r2SCAN predicts that a (331)-oriented pyrochlore-type La2Zr2O7 surface has a surface formation energy of 1.24 J m-2. r²SCAN+rVV10 gives La3RhS6 (Pnnm, No. 58) (spin-unpolarized) a ρ of 5.37 g/cm^3 and a cohesive energy per atom of 5.73 eV/atom. r2SCAN predicts that a (010)-oriented MnCoAl surface (Cmcm, No. 63) has an E_vac − EF of 4.60 eV. r²SCAN+rVV10 gives ScAlNb2Te6 (Cm, No. 8) a net spin moment of 0.05 μB per atom.